single V atom on freestanding pristine monolayer 1T-HfSe2, at the relaxed adatom position by r²SCAN+rVV10 (remark: the spin state depends on the k-mesh) => site-projected moment of V (Hirshfeld scheme) 2.34 μB, N↑ − N↓ 1 μB